r2SCAN+U predicts that BaCo$_{2}$P$_{2}$O$_{8}$ (R-3, no. 148) has a C11 of 201 GPa, a C12 of 76.0 GPa, a C13 of 44.4 GPa, a C33 of 75.8 GPa, a C44 of 43.5 GPa and a C14 of -7.4 GPa.
r²SCAN gives NpScYO$_{6}$ (P-31c, no. 163) a size of the spin moment per neptunium atom with spin-orbit interaction included of 0.93 μ_B and a total spin moment M$_{spin}$ with spin–orbit coupling (SOC) of 0.94 μB per formula unit.
r²SCAN predicts that In$_{3}$Fe$_{2}$Zr$_{3}$ (P-62m, no. 189) has a 5p-projected electron count per In site in the occupied bands of 2.3 and a centre of gravity of the occupied In 5p states with respect to the Fermi energy of -2.83 eV.
r²SCAN gives the 121Sb Mössbauer spectrum of Ti4SnSb2 (I-42d) a δ(Sb) relative to InSb of 1.77 mm/s, a Sb Mössbauer quadrupole coupling constant e²qQ of -1.46 mm/s, an EFG tensor eigenvalue V$_{zz}$ for Sb of 3.33 ×10²¹ V/m² and a (V$_{xx}$ − V$_{yy}$)/V$_{zz}$ at the Sb site of 0.86.
r²SCAN predicts that BaCaMg2Sn2 (P-3m1) has an EFG tensor eigenvalue V$_{zz}$ for Sn of 0.86 ×10²¹ V/m² and a (V$_{xx}$ − V$_{yy}$)/V$_{zz}$ at the Sn site of 0.00.
r2SCAN+rVV10 predicts that SbSe$_{2}$ (P-3m1, no. 164) has a plasma frequency of 3.77 eV, an rms Fermi velocity ⟨v_F²⟩^(1/2) of 5.29 ×10⁵ m/s, a figure of merit ρ$_{0λ}$ of 19.4 ×10⁻¹⁶ Ω m², a ħω_p,min of 2.95 eV, a highest plasma frequency ω$_{p}$ in any direction of 4.12 eV and a ρ$_{0λ}$ along the best axis of 16.8 ×10⁻¹⁶ Ω m².
r²SCAN gives ScPtF$_{6}$ (P-1, no. 2) an average electron effective mass of 4.00 m_e.
r²SCAN gives MoEu$_{2}$Ba$_{3}$O$_{9}$ (C2/m, no. 12) a magnetic moment per atom of 0.80 μ_B/atom.